Simulation summary

## RuAsSe (P2$_{1}$/c), (100) facet, 11.2 Å slab
HISS results
remark: doubtful: it includes the strain energy of another functional's geometry
surface energy: 1.26 J/m²

## ordered RuGe$_{0.5}$Sn$_{0.5}$ (P4/mmm), (110) facet, 4.4 Å slab
r2SCAN results
surface energy: 1.35 J/m²

## MgInSnBi (P4mm), (110) facet, 9.7 Å slab
r2SCAN results
remark: doubtful: the cells may differ in a second way, such as a distortion that only some of them made, so their differences needn't come from the stated change
surface energy: 0.32 J/m²

## Sr$_{3}$AuIn$_{3}$Ge$_{2}$ (P-62m), (10-10) facet, 19.6 Å slab
r2SCAN+SOC results
remark: doubtful: it includes the strain energy of another functional's geometry
surface energy: 0.77 J/m²

## FeN$_{2}$ (Pnnm), (010) facet, 4.6 Å slab
LDA results
remark: doubtful: it includes the strain energy of another functional's geometry
surface energy: 1.47 J/m²

## CaLaZn (I4mm), (100) facet, 5.4 Å slab
r2SCAN results
surface energy: 0.88 J/m²

## Zr$_{2}$AlN (R-3m), (11-20) facet, 8.0 Å slab
r2SCAN results
surface energy: 1.92 J/m²

## Sc$_{2}$CoAl$_{3}$ (P6$_{3}$/mmc), (10-10) facet, 13.6 Å slab
PBEsol results
surface energy: 1.56 J/m²

## LaZrSbO$_{6}$ (P312), (11-20) facet, 10.8 Å slab
HSE06 results
surface energy: 1.20 J/m²

## Nb$_{3}$Mo$_{2}$Ru (Cmmm), (010) facet, 20.2 Å slab
PET-OMat-S (machine-learned potential) results
surface energy: 2.42 J/m²

## Sc3NiAl3Si2 (P-62m), (10-10) surface, 5.7 Å film
HISS results
remark: doubtful: it includes the strain energy of another functional's geometry
surface energy: 1.54 J/m²

## TiPdIn (P63/mmc), (10-10) surface, 4.0 Å film
PET-OMAD-S (machine-learned potential) results
surface energy: 1.63 J/m²